Computed values

| Compound | Symmetry | System | Theory | Remark | Result |
|---|---|---|---|---|---|
| hexagonal La₂O₃ | #164 | F_O-Si_La associate, charge 0, at a 4-fold site of O, C1 but nearly Cs symmetry, atom: the defect's F, with 3 La and 2 O as neighbours | DFT (r2SCAN) | - | highest single-atom vibrational wavenumber with all other atoms frozen 301 cm^-1; Einstein-oscillator wavenumber ν̃_E for one atom vibrating along its second-stiffest axis in an otherwise rigid lattice 258 cm^-1; Einstein wavenumber along the softest principal axis (all other atoms fixed) 215 cm^-1 |
| zinc-blende SiGe | F-43m | B on Ge's site next to interstitial O, an ordered alloy, charge -1, Cs symmetry, atom: the defect's B, with 1 O and 3 Si as neighbours | DFT (r2SCAN) | - | highest single-atom vibrational wavenumber with all other atoms frozen 806 cm^-1; Einstein-oscillator wavenumber ν̃_E for one atom vibrating along its second-stiffest axis in an otherwise rigid lattice 549 cm^-1; Einstein wavenumber along the softest principal axis (all other atoms fixed) 539 cm^-1 |
| c-BN | - | C_N-V_B associate, charge 0, C3v symmetry, atom: the defect's C, with 3 B as neighbours | RPBE at r²SCAN's lattice | - | highest single-atom vibrational wavenumber with all other atoms frozen 967 cm^-1 |
| 4H-SiC | - | S_C-Fᵢ associate, 4H polytype, charge 0, Cs symmetry, atom: the defect's F, with 3 Si, 1 S and 4 C as neighbours | DFT (r2SCAN) | - | highest single-atom vibrational wavenumber with all other atoms frozen 465 cm^-1; Einstein-oscillator wavenumber ν̃_E for one atom vibrating along its second-stiffest axis in an otherwise rigid lattice 445 cm^-1; Einstein wavenumber along the softest principal axis (all other atoms fixed) 432 cm^-1 |
| hexagonal GaN | - | B_Ga-B_Ga associate, charge +1, C1 symmetry, atom: the defect's B with the longer distance to its nearest N, with 4 N as neighbours | DFT (r2SCAN) | further local modes may be missing | highest single-atom vibrational wavenumber with all other atoms frozen 697 cm^-1; Einstein-oscillator wavenumber ν̃_E for one atom vibrating along its second-stiffest axis in an otherwise rigid lattice 638 cm^-1; Einstein wavenumber along the softest principal axis (all other atoms fixed) 599 cm^-1 |
| sphalerite (ZnS) | - | Hᵢ center, charge +1, C3v symmetry, atom: the defect's H, with 1 S as neighbours | DFT (r2SCAN) | - | highest single-atom vibrational wavenumber with all other atoms frozen 2608 cm^-1; Einstein-oscillator wavenumber ν̃_E for one atom vibrating along its second-stiffest axis in an otherwise rigid lattice 367 cm^-1; Einstein wavenumber along the softest principal axis (all other atoms fixed) 366 cm^-1 |
| Ge-I | - | P_Ge-S_Ge associate, at the measured lattice, charge +1, C3v symmetry, atom: the defect's P, with 3 Ge as neighbours | DFT (r2SCAN) | - | highest single-atom vibrational wavenumber with all other atoms frozen 317 cm^-1; Einstein-oscillator wavenumber ν̃_E for one atom vibrating along its second-stiffest axis in an otherwise rigid lattice 317 cm^-1; Einstein wavenumber along the softest principal axis (all other atoms fixed) 239 cm^-1 |
| alpha-Al₂O₃ | - | Be_Al center, charge +2, C3 symmetry, atom: the defect's Be, with 3 O as neighbours | DFT (r2SCAN) | the ground state's spin is unsure | highest single-atom vibrational wavenumber with all other atoms frozen 791 cm^-1; Einstein-oscillator wavenumber ν̃_E for one atom vibrating along its second-stiffest axis in an otherwise rigid lattice 786 cm^-1; Einstein wavenumber along the softest principal axis (all other atoms fixed) 421 cm^-1 |
| C | Fd-3m | O on C's site next to O on C's site, charge -1, Cs but nearly C2h symmetry, atom: the defect's O with the longer distance to its nearest C, with 2 C as neighbours | DFT (r2SCAN) | - | highest single-atom vibrational wavenumber with all other atoms frozen 910 cm^-1; Einstein-oscillator wavenumber ν̃_E for one atom vibrating along its second-stiffest axis in an otherwise rigid lattice 773 cm^-1; Einstein wavenumber along the softest principal axis (all other atoms fixed) 421 cm^-1 |